Ag3Cu3AlSn (Pm, no. 6) by PBE+D3(BJ) (remark: doubtful: it includes the strain energy of another functional's geometry) => E_form 0.00 eV per atom
Cd5Zn3Te8 (Cm, no. 8) by MACE-MPA-0+D3(BJ) (machine-learned potential) => E_form -0.36 eV per atom
tetragonal spinel ZnV2O4 by GGA-PBE => E_form -2.04 eV per atom
HfZrV4N6 (C2/m) by GGA-PBEsol => E_form -1.39 eV per atom
Al2PCl2Br (P2/m, no. 10) by PBE+D3(BJ) => E_form -1.07 eV per atom
NiCl2 (Fm-3m) by rev-vdW-DF2 => E_form -0.21 eV per atom; vs expt.: NiCl2 (R-3m): formation enthalpy = -305.33 kJ/mol (298.15 K)
Pb2GeSn (P3m1, no. 156) by GGA-PBEsol => E_form 0.25 eV per atom
CrMnCl3Br3 (R3, no. 146) by MACE-MPA-0 (machine-learned potential) (remark: doubtful: it includes the strain energy of another functional's geometry) => E_form -1.03 eV per atom
Fe2Co3Ag3 (P4mm, no. 99) by GGA-PBEsol => E_form 0.25 eV per atom
TaCoMo (P3m1, no. 156) by AM05 (remark: doubtful: it includes the strain energy of another functional's geometry) => E_form 0.20 eV per atom
Fe2Pb2O7 (Ima2) by PBE+U => E_form -1.35 eV per atom
LiCuO2 (P3m1, no. 156) by GGA-PBEsol => E_form -0.99 eV per atom